{"compound": "wurtzite GaN", "space_group": "P63mc", "system": "Cd on Ga's site next to Sn on Ga's site, charge +1, spin 1/2, about Cs symmetry, nucleus: Ga with 4 N at 1.93 to 1.95 Å, 1.95 Å from the atom with the most spin, mean of 2 alike", "method": "r2SCAN on HSE06 geometries", "nuclear quadrupole coupling constant (NQCC) of gallium-69 [MHz]": 11.8, "Voronoi atomic spin population ρ [electrons]": -0.005}
{"compound": "beta-gallium oxide", "space_group": "C2/m, no. 12", "system": "nearest-neighbor Fe_Ga–Si_Ga pair, charge +1, spin 5/2, on the Ga site with 4 O at a mean 1.84 Å and the Ga site with 6 O at a mean 2.00 Å, about Cs symmetry, nucleus: Ga with 4 O at 1.83 to 1.86 Å, 3.28 Å from the atom with the most spin, mean of 2 alike", "method": "DD-PBE0 on HSE06 geometries", "nuclear quadrupole coupling constant (NQCC) of gallium-69 [MHz]": 13.4, "Voronoi atomic spin population ρ [electrons]": 0.005}
{"compound": "α-alumina", "system": "nearest-neighbor Ga_Al–Y_Al pair, charge -1, spin 1/2, about C1 symmetry, nucleus: Ga with 4 O at 1.88 to 2.23 Å, part of the defect and with the most spin", "method": "r2SCAN on HSE06 geometries", "remark": "this charge is never the stable one; the sign means little, as η is near 1", "nuclear quadrupole coupling constant (NQCC) of gallium-69 [MHz]": 28.7}